Q: What does HSE06 give for In5AlAs3PSb2 in Pm (remark: doubtful: it includes the strain energy of another functional's geometry)?
A: The ΔH_mix relative to In5AlP4Sb2 (Pm) and In5AlAs4Sb2 (Pm) is 1.012 meV atom⁻¹.